Calculated properties

Ba3SrMg4F16 (Cm, no. 8)
functional: DFT-r2SCAN
maximum e31,f: 1.34 C/m²
highest figure of merit for piezoelectric energy harvesting: 11.6 GPa

NiP2Se6 (C2, no. 5)
functional: r2SCAN+rVV10 and r2SCAN
maximum e31,f: 0.15 C/m²
highest figure of merit for piezoelectric energy harvesting: 0.13 GPa

Cs3Ta(O2)4 (I-42m)
functional: DFT-r2SCAN
maximum e31,f: 0.27 C/m²
highest figure of merit for piezoelectric energy harvesting: 0.94 GPa

SeS2 (selenium disulfide) (C2, no. 5)
functional: r2SCAN+rVV10 and r2SCAN
maximum e31,f: 0.61 C/m²
highest figure of merit for piezoelectric energy harvesting: 5.0 GPa

Cs2Hg3I8·H2O (Cm)
functional: r2SCAN+rVV10 and r2SCAN
maximum e31,f: 0.17 C/m²
highest figure of merit for piezoelectric energy harvesting: 0.32 GPa

AgB4O6F (C2)
functional: DFT-r2SCAN
maximum e31,f: 0.19 C/m²
highest figure of merit for piezoelectric energy harvesting: 0.81 GPa